* calcite-type indium borate: DD-r2SCANH with spin-orbit coupling minimum direct energy gap less the fundamental gap with the dielectric-dependent hybrid DD-r²SCANH 0.50 eV
* Sr2(O2)F2 [C2/m]: DD-r2SCANH with spin-orbit coupling minimum direct energy gap less the fundamental gap with the dielectric-dependent hybrid DD-r²SCANH 0.37 eV
* Al2CS [I-42d]: DD-r2SCANH minimum direct energy gap less the fundamental gap with the dielectric-dependent hybrid DD-r²SCANH 0.00 eV
* defect chalcopyrite cadmium indium telluride: DD-r2SCANH with spin-orbit coupling minimum direct energy gap less the fundamental gap with the dielectric-dependent hybrid DD-r²SCANH 0.00 eV
* Ag2MgSiSe4 [I-42m]: DD-r2SCANH with spin-orbit coupling minimum direct energy gap less the fundamental gap with the dielectric-dependent hybrid DD-r²SCANH 0.00 eV
* RbLiPbO3 [Cmcm]: DD-r2SCANH with spin-orbit coupling minimum direct energy gap less the fundamental gap with the dielectric-dependent hybrid DD-r²SCANH 0.00 eV
* Rb2PbS2 [P21/c]: DD-r2SCANH with spin-orbit coupling minimum direct energy gap less the fundamental gap with the dielectric-dependent hybrid DD-r²SCANH 0.00 eV
* BaAs2 [Pc]: DD-r2SCANH with spin-orbit coupling minimum direct energy gap less the fundamental gap with the dielectric-dependent hybrid DD-r²SCANH 0.02 eV
* Ba3In2O6 [I4/mmm]: DD-r2SCANH with spin-orbit coupling minimum direct energy gap less the fundamental gap with the dielectric-dependent hybrid DD-r²SCANH 0.72 eV
* CsBaBi [Pnma]: DD-r2SCANH with spin-orbit coupling minimum direct energy gap less the fundamental gap with the dielectric-dependent hybrid DD-r²SCANH 0.00 eV
* KMgBi [P4/nmm]: DD-r2SCANH with spin-orbit coupling minimum direct energy gap less the fundamental gap with the dielectric-dependent hybrid DD-r²SCANH 0.00 eV
* Ba5Ta4O15 [P-3m1]: DD-r2SCANH with spin-orbit coupling minimum direct energy gap less the fundamental gap with the dielectric-dependent hybrid DD-r²SCANH 0.01 eV
* Au2SnSeS2 [Cmc21]: DD-r2SCANH with spin-orbit coupling minimum direct energy gap less the fundamental gap with the dielectric-dependent hybrid DD-r²SCANH 0.05 eV
* tellurium dibromide (TeBr2) [P1]: DD-r2SCANH with spin-orbit coupling minimum direct energy gap less the fundamental gap with the dielectric-dependent hybrid DD-r²SCANH 0.03 eV